Computed values

Calculations on Mo_n (n = 5) on an α-cristobalite SiO2(101) slab with 4.9 surface Si-H bonds per nm² (lowest form found, unreacted with the surface) with r²SCAN+rVV10 (remark: this method missed its lab check; rests on an intact structure that is metastable against reacting with the surface) yield an energy gain per atom on clustering of isolated adatoms (positive if clustering is favorable) of 2.43 eV, a single-atom removal energy, referenced to an isolated adatom on the surface of 3.66 eV, a formation energy per atom with respect to bulk metal of 3.32 eV, a cluster binding energy per atom with respect to atoms in vacuum (> 0 if bound) of 2.67 eV and an energy to split into supported clusters of 3 and 2 atoms of 5.28 eV. With PBE0-D3(BJ), we obtain for gaseous Sc(vinyl)Cl2 a Sc-C bond length (central atom to ligand) of 2.097 Å, a Sc-Cl bond length (central atom to ligand) of 2.295 Å, an intrinsic atomic orbital charge on the central Sc of 1.29 e and a central-atom Sc charge from Bader charge analysis of 1.95 e.